* Co2FeCd (Fm-3m, no. 225): SevenNet-0 (machine-learned potential) ΔHf 0.21 eV atom⁻¹